{"compound": "aqueous conversion of [Pb(SO4)(H2O)3] (distorted seesaw, singlet, ligand bound by 1 sulfuryl O) to [Pb(SO4)(H2O)4] (square pyramidal, singlet, ligand bound by 1 sulfuryl O)", "system": "balanced by liquid water; ligand, in any protonation state: sulfate", "method": "LC-ωPBE-D3(BJ)/SMD//B3LYP-D4 with no outer waters", "remark": "not checked against measurements", "standard Gibbs energy change (ΔG°, 25 °C) [kJ/mol]": 12.7}
{"compound": "WCl6 adsorbed on the clean Ru(0001) surface", "system": "coverage 0.99 per nm², intact", "method": "r2SCAN+rVV10", "remark": "at best metastable, as a reacted form is lower in r2SCAN+rVV10", "adsorbate charge state from Bader charge analysis (net charge, electron gain negative) [e]": -1.12, "Δφ upon adsorption [eV]": 0.44, "unsigned net spin moment of the adsorbate by Hirshfeld population analysis [μB]": 1.13}
{"compound": "oxygen vacancy (V_O) in amorphous indium zinc oxide with In:Zn = 1:1", "system": "162-atom sample no. 6, Fermi level at the conduction band minimum, against ½O2", "method": "HSE06 hybrid DFT", "remark": "a learned potential made the glass; not checked against measurements", "E_f + Em (lowest formation energy, long-range migration barrier), q = +2 [eV]": 3.12}
{"compound": "decomposition of adsorbed CH3C(CH3)N to adsorbed CH3C(CH2)N and adsorbed H on the nitrogen-terminated (10-11) face of ε-TaN", "method": "optB88-vdW//rev-vdW-DF2", "remark": "not checked against measurements", "energy of reaction with all species adsorbed separately [eV]": -1.04}
{"compound": "elementary step CHOH* → CH* + OH* on Ni-terminated δ-phase Ni2Si(100) (b < a < c setting)", "method": "optB88-vdW//rev-vdW-DF2", "remark": "the same calculation in rev-vdW-DF2 missed its lab check", "activation energy from the adsorbed reactant [eV]": 0.99}
{"compound": "AlN glass", "system": "one Ar atom, at one cell's lowest site, centred 2.49 Å from the nearest atom of the undisturbed glass, closest contact Ar to Al 2.58 Å", "method": "rev-vdW-DF2 on r2SCAN+rVV10 geometries", "remark": "not checked against measurements; a learned potential made the glass", "E(host + dissolved gas) − E(host) − E(free gas) [eV]": 1.70}
{"compound": "Al(N(CH3)2)2F adsorbed on Al-terminated Al3Ti(110)", "method": "detailed balance with unit sticking on optB88-vdW//rev-vdW-DF2", "remark": "the same calculation in rev-vdW-DF2 missed its lab check on binding energies", "log10 of the desorption rate constant in s⁻¹ at 200 °C": -9.8, "log10 of the desorption rate constant in s⁻¹ at 300 °C": -4.6, "log10 of the desorption rate constant in s⁻¹ at 400 °C": -1.0}
{"compound": "gaseous RhMe3", "system": "name: trimethylrhodium", "method": "ωB97M-V//ωB97X-D3(BJ)", "spin multiplicity of the lowest electronic state": 1}